First-principles data

Compound & Case & Theory & Remark & ΔE for moving the solute from an interstitial site in bulk NiAl to the segregation site (negative = downhill) [eV] \\
\hline
interstitial C at the Σ7 (321)[-111] symmetric tilt grain boundary in CsCl-type NiAl & interstitial site of lowest energy, 1 impurity atom per 0.92 nm² & r2SCAN meta-GGA & not checked against measurements & -1.83 \\